Computed values

According to ωB97M-V//ωB97X-D3(BJ), gaseous TeMe(NHMe) (name: methyl(methylamido)tellurium) (remark: the ion is at best metastable) has a Te(5p) character of the attached electron's orbital at the anion's equilibrium geometry of 72 %, a N(2p) character of the attached electron's orbital at the anion's equilibrium geometry of 18 %, a residual weight of the relaxed anion's extra-electron orbital after projecting out the occupied free-atom shells of 5 % and an RMS orbital radius of the additional electron in the relaxed negative ion of 2.1 Å.

At the HSE06 level, a bismuth-on-zirconium substitution in HfO4Zr [#4] (alloy with an ordered atomic arrangement) (remark: spin-orbit coupling matters here, and is left out; the host's gap may be too narrow; this method missed its lab check) shows a trap level E_t − E_v (−/+) of 1.99 eV and a trap depth E_c − E_t (−/+) of 3.76 eV.

According to PBEsol, diffusion of the interstitial N along the Σ3 (111)[1-10] symmetric tilt grain boundary in CsCl-type IrAl (remark: not checked against measurements) has an E_seg relative to the same defect in bulk IrAl (negative = bound) of -2.35 eV.

At the HSE06 level, F on O's site next to a vacancy of Sn in rutile SnO2 [P42/mnm] (in its lowest form at each charge) (remark: not checked against measurements) shows a P_min (q = -3, E_F at VBM), lowest principal value of the elastic dipole tensor P_ij (P > 0 for expansion) of 7.8 eV, a middle eigenvalue of the elastic dipole tensor, charge state -3, E_F at the valence band maximum (positive for lattice expansion) of 11.1 eV and a most positive principal value of the elastic dipole tensor for charge state -3, Fermi level pinned at the VBM (positive for an expansive defect) of 14.5 eV.

At the LAK on r2SCAN geometries level, an In atom (with a share of the trapped electrons; neighbours O at 2.21, 2.23, 2.29, 2.33 and 2.60 Å; nearest metal Ga at 2.60 Å; 1.83 Å from the defect) at an O vacancy holding one H (charge -1; as H on metal; the missing O was bonded to 2 In and 1 Ga; nearest metals Ga at 1.5 Å, In at 1.8 Å, In at 2.3 Å, Zn at 3.1 Å and Zn at 3.2 Å) in a-InGaZnO4 cooled at a rate of 3 × 10¹² K/s (remark: such values missed their lab check, which had only other elements; a learned potential made the glass; it may ionize in a larger cell; metals trap two of the electrons, and in HSE06 such forms are almost never as stable as charge +1) shows a ¹¹⁵In NQCC (C_Q) of -272 MHz and an electric-field-gradient (EFG) asymmetry η of 0.66.

According to r2SCAN+rVV10, a substrate-free (-201) film of beta-Ga2O3 (C2/m) made up of 4 cationic layers (hkl relative to a 12.2 Å × 3.0 Å × 5.8 Å cell, unpassivated) (remark: not checked against measurements; the film left that phase as it relaxed, and what it became depends on the search) has a cation-plane spacing d(1–2), numbered from the outermost plane, mean of top and bottom of 1.352 Å and a cation-plane spacing d(2–3), numbered from the outermost plane, mean of top and bottom of 3.230 Å.

At the a collision-limit estimate on CCSD(T)//PBE0-D3(BJ) level, the gas-phase reaction PtF → Pt + F (remark: not checked against measurements; spin-orbit coupling is treated only roughly; a ground state's spin is unsure) shows an upper-limit estimate of log10(k_∞ / s⁻¹) at T = 200 °C of -16.6, an upper-limit estimate of log10(k_∞ / s⁻¹) at T = 300 °C of -11.1 and an upper-limit estimate of log10(k_∞ / s⁻¹) at T = 400 °C of -7.1.

According to PBEsol, the band of the antisymmetric stretch of H bonded to two Si (one mode per cell) at the reacting site after the step H* + H* → H2(g) (with both atoms from the first of two neighbouring top atoms that aren't dimerised (SiH-H and SiH-H); each site atom also has an outer H) on Si(001)-(2×1):H surface (slab model with a cell area of 2.4 nm²) (remark: not checked against measurements; the product may have lower forms) has an integrated IR absorption intensity per cell, polarised along the surface normal of 7.4 km/mol.

According to PBE0-D3(BJ)//ωB97X-D3(BJ), the gas-phase ion-pair formation e⁻ + Mg(OH)2 → Mg(OH)⁺ + OH⁻ + e⁻ (remark: not checked against measurements) has a thermochemical threshold at 0 K of 10.38 eV.

According to PBEsol, vacancy-compensated Pb-doped Pca2₁ ZrO2, Pb on 3.12% of cation sites and vacancies on 1.56% of O sites (stress-free, single Zr31PbO63 special quasirandom structure, collective polarization reversal through the nonpolar tetragonal intermediate) (remark: the same calculation in r2SCAN+rVV10 missed its lab check; real films switch at far lower fields) has an intrinsic coercive field from max. dE/dP along the path, forward switching of 9.1 MV/cm and a theoretical intrinsic coercivity from the steepest slope of the polarization-reversal path, backward of 3.6 MV/cm.

According to spin-polarized r2SCAN+rVV10 on geometries relaxed without spin, a shorted capacitor of tetragonal (P4mm) BaTiO3 (001) between SrO-ended SrRuO3(001) electrodes (17 cation planes thick, ending in TiO2, at -0.6% biaxial strain, cubic perovskite SrRuO3 strained to fit the film, abrupt single-domain model) (remark: the same calculation in HSE06 missed its lab check; sensitive to spin) has a φ_Bn at the interface where P points from the electrode into the film of 1.08 eV, an n-type Schottky barrier with polarisation pointing towards the interface of 0.21 eV, a hole barrier height for polarization directed away from the interface of 1.15 eV and a φ_Bp at the interface where P points from the film into the electrode of 2.01 eV.

According to PBE0-D3(BJ)//ωB97X-D3(BJ), the gas-phase dissociative electron attachment e⁻ + Si(CH2Ph)Cl3 → Si(CH2Ph)Cl2⁻ + Cl (remark: not checked against measurements) has a thermochemical threshold at 0 K of 2.37 eV.